At the RPBE ΔSCF on r2SCAN+rVV10 geometries level, a surface Ir atom (bonded to 9 Ir, and to C of the adsorbate; 1.2 Å below the adsorbate-free surface's top heavy atom) beside reacted ZnMe2 (split into CH3Zn (on Ir) and CH3 (on Ir)) on (111) surface of iridium with 25% of its fcc hollows occupied by oxygen in a 2×2 superstructure (0.98 nm⁻² coverage) (remark: its lab check passed, but had no case like this; other products may be lower) shows a core-level Ir 4f7/2 binding energy (from the Fermi level, calibrated to one measured line) of 60.37 eV and a core-level Ir 4f7/2 binding-energy shift (relative to the substrate's own line) of -0.44 eV.